DFT results

CoAc2O4 (I4/mmm, No. 139) was studied in r2SCAN, where its largest site-resolved magnetic moment equals 2.40 μB and its Js equals 0.00 T.

Within HSEsol, magnesium ditelluride (Pnnm, No. 58) is found to have a calculated smallest direct band-gap energy Eg,dir of 1.42 eV, a calculated energy gap including spin-orbit interaction of 1.39 eV, a density of 5.26 g/cm³ and an energy relative to competing phases of 47 meV per atom.

AlGeTe (R-3m, No. 166) was studied in r2SCAN+rVV10, where its calculated band gap equals 0.81 eV.

MgPd2Al2 (P4/mbm) was studied in r2SCAN, where its bulk modulus equals 128 GPa.

GaCsS2-mC16 (C2/c, No. 15) was studied in the study of doping limits (r2SCAN, against HSE06's band edges), where its VBM-referenced Fermi energy at the hole-doping limit equals 0.05 eV.

Within r2SCAN+rVV10, Mg10Bi2Te7 (Imm2, No. 44) is found to have a magnetic moment of 0.00 μB per atom.

Within r2SCAN, the (001) surface of Th3As5S (Pmmn, No. 59) (remark: on (001), with the saddle 0.15 eV below the gas) is found to have an activation barrier Ea for dissociative adsorption of H2O(g) calculated with the r2SCAN functional of 0.00 eV.

A neutral Ag vacancy in Na4Ag2FeCl8 (I4/mmm) (Ag-rich) was studied in r2SCAN+rVV10, where its formation energy E_f equals -0.31 eV.

Ta7Ni3O20 (Cmmm, No. 65) was studied in r2SCAN, where its bulk modulus equals 217 GPa.

Within r2SCAN, the (010) surface of ZrSc3P4 (Cmmm, No. 65) is found to have an E_surf of 0.86 J/m2.

ZrUY2N5H (P1, No. 1) was studied in r2SCAN, where its magnetic moment equals 0.00 μB per atom.

Within r2SCAN, Nb3Lu2N (P4/nmm, No. 129) is found to have a magnetic moment of 0.03 μB per atom.

Al2PtIr3Zr2Ba (P4/nmm, No. 129) was studied in r2SCAN, where its bulk modulus equals 60 GPa.

Within r2SCAN, PbSc4Hf2O12 (P1) is found to have a formation energy of -3.36 eV/atom.

Within HSE06, AlGa3SbAs3 (Pmm2, No. 25) is found to have a magnetic moment of 0.00 μB per atom.

Within the study of a defect (r2SCAN, against HSE06's band edges), substitutional Na on the Sr site in Nb2SrO4 (Pbcm, No. 57) is found to have a ΔEf of the defect at midgap under optimal growth conditions for its formation of -0.86 eV.

MoCuCsO4 (I-4, No. 82) was studied in r2SCAN+U, where its magnetic moment equals 0.00 μB per atom.

Hf5W2C6O2 (R-3m) was studied in r2SCAN, where its G equals 121 GPa and its Young's modulus of elasticity equals 284 GPa.

Within r2SCAN, Co4GeSi7 (P-43m) is found to have a G of 74 GPa and a Young's modulus of elasticity of 196 GPa.

SnTi2Sb3 (Fmm2, No. 42) was studied in r2SCAN, where its average volume per atom equals 21.7 A^3/atom.

Within r2SCAN, NbZrBa2O6 (R-3m, No. 166) is found to have a G of 38 GPa and a Young's modulus of elasticity of 105 GPa.

Within HSE06 with spin-orbit coupling, ScBiS3 (Fddd, No. 70) is found to have a HSE06 direct–fundamental gap difference including SOC of 0.09 eV and a HSE06 energy gap without minus with spin-orbit interaction of 0.59 eV.

Within HSE06, bixbyite-type Zr2ON2 (Ibca, No. 73) is found to have a magnetic moment of 0.00 μB per atom.

Within r2SCAN, Ga37Zn17Nb9Ti9 (Immm, No. 71) is found to have a G of 67 GPa and a Young's modulus of elasticity of 171 GPa.